La2InSb [#63] was studied in r2SCAN+rVV10, where its density of states at the Fermi level equals 0.45 per eV per atom.
Within r2SCAN meta-GGA, Mg3AgZn [#59] is found to have a density of states at the Fermi level of 0.33 per eV per atom.